Simulation summary

MgNi2AgGe2 (Pmn21) (+2.25% shear strain between [100] and [010]) was studied in DFT-PBE, where its mean distance to the nearest neighbour equals 2.513 Å, its shortest distance from Ag to its first shell of neighbours equals 2.760 Å and its longest distance from Ag to its first shell of neighbours equals 3.526 Å. Sr2TiPbO6 (Fm-3m) (on the lattice of Ba2TiPbO6) was studied in DFT-PBEsol, where its mean distance to the nearest neighbour equals 2.177 Å and its mean distance from the Sr site to its 12 nearest neighbours equals 2.921 Å.